DFT results

[r2SCAN+U] FeCaSi₄O₁₀ [P4/ncc] (remark: without scattering by spins): mean lattice thermal conductivity with one isotope of each element at 300 K by the Boltzmann equation in r2SCAN+U = 1.70 W/(m K)